DFT results

Compound & Symmetry & System & Functional & Remark & Result \\
\hline
TiW3Si2C6 & P3m1 & - & HSE06 & - & computed bandgap energy 0.00 eV \\
PbTaNO2 & P4/mmm & - & LDA & - & atomic volume 12.9 Å³/atom \\
AlSbSSe3 & P1 & - & RPA@r2SCAN & - & enthalpy of formation -0.51 eV per atom \\
HfPdAgAl & P-43m & - & r²SCAN & - & enthalpy of formation -0.48 eV per atom \\
Mg2TaN3 & C2/c & +1.5% uniaxial strain along [010], other dimensions held & DD-RSH-CAM & - & computed bandgap energy 3.07 eV \\
K2PdSe2 & Cmc2_1 & - & PET-OMat-S (machine-learned potential) & - & lowest zone-centre optic mode frequency (negative when imaginary) 17.55 1/cm \\
MgMnRu2 & R-3m & +3% biaxial strain in the (0001) plane & r²SCAN & - & net magnetic moment μ 0.00 Bohr magnetons per atom \\
Na2H4InO4I & P4/nmm & - & evGW0@PBEsol & - & computed bandgap energy 5.66 eV \\
CuAgZnBr4 & P1 & P1 order with 67% unlike pairs & LDA & doubtful: it includes the strain energy of another functional's geometry & energy relative to the ordered P222 structure 10.73 meV per atom \\
CrV3P4 & Pm & +2% biaxial strain in the (001) plane & HSEsol & - & computed bandgap energy 0.00 eV \\
V2Cr2Al5 & Immm & +1% biaxial strain in the (001) plane & PET-OMat-S (machine-learned potential) & - & atomic volume 14.3 Å³/atom \\
MoPt2 & Immm & at 12 GPa & r²SCAN & - & N(E) within ~0.2 eV of EF 0.560 states/eV per atom; ⟨vF⟩ 5.817 10⁵ m/s \\